Simulation summary

Al2As2Ga3Sb3 in I-4m2, tetragonal was studied in WC, where its calculated HOMO-LUMO energy gap ΔEHL equals 0.172 eV. Within LDA, a V(Se)^0 center (site 2 of 6) in Sb3ScSe6 in P1, triclinic (30-atom cell) is found to have a calculated HOMO-LUMO energy gap ΔEHL of 0.000 eV. An In(Ga) center in Ga2Ru in Fddd, orthorhombic (1 in 32) was studied in optB88-vdW, where its calculated HOMO-LUMO energy gap ΔEHL equals 0.089 eV. A C(N) center (4-fold site) in LaN2OTa in Pmc2_1, orthorhombic (1 in 16) was studied in HSE06, where its calculated HOMO-LUMO energy gap ΔEHL equals 1.007 eV, its total magnetization of the cell equals 1 μ_B and its maximum spin magnetic moment on a single atom equals 0.467 μ_B. A boron substitutional on zinc (site 2 of 2) in 4H-zinc monosulfide (substitution level 1/16) was studied in HSE06, where its calculated HOMO-LUMO energy gap ΔEHL equals 0.000 eV. Within HSE06, a V(O)^0 center (3-fold site) in bismuth tantalate in Pnc2, orthorhombic (24-atom cell) is found to have a calculated HOMO-LUMO energy gap ΔEHL of 2.115 eV. Within GW (G0W0 from r²SCAN), Bi substituting for Ca in KCaCl3 in Cmcm (1 in 6) is found to have a calculated HOMO-LUMO energy gap ΔEHL of 3.040 eV. An Ir(W) center in 2H-tungsten ditelluride (1 in 8) was studied in vdW-DF-cx, where its calculated HOMO-LUMO energy gap ΔEHL equals 0.000 eV.